HSE06 gives TaMoO4 (P-1) a calculated least direct gap of 2.48 eV and a density of 7.11 g/cm³.
r2SCAN+rVV10 gives RbSrCl3 (R-3) a calculated least direct gap of 5.83 eV.
HSE06 predicts that Ca3MgZrO6 (R-3c) has a calculated least direct gap of 5.85 eV.
HSE06 gives B7AsO12 (P31) a calculated least direct gap of 6.79 eV.
r2SCAN+U predicts that Co3(BO3)2 kotoite has a calculated least direct gap of 3.34 eV.
HSE06 gives wadeite-type K2TiSi3O9 a calculated least direct gap of 5.20 eV, a density of 2.95 g/cm³ and an energy above competing phases of -21 meV/atom.
r2SCANh predicts that CaSn2Ge(SO4)6 (R3) has a calculated least direct gap of 4.25 eV, a calculated band gap with spin-orbit coupling of 4.20 eV, a density of 3.00 g/cm³ and an energy above competing phases of 23 meV/atom.
HSE06 gives Li4ZnGe2Te3S4 (C2) a calculated least direct gap of 2.30 eV and a calculated band gap with spin-orbit coupling of 2.10 eV.
HSE06 predicts that Ag2S3 (Fdd2) has a calculated least direct gap of 1.76 eV.
HSE06 gives (AsH3)(H2S)7(As4S4)4 (P1) a calculated least direct gap of 2.81 eV.
HSE06 gives AgTa3V2O13 (Cm) a calculated least direct gap of 3.67 eV.
HSE06 gives Ba2BeSiO2N2 (Cmc2_1) a calculated least direct gap of 3.84 eV.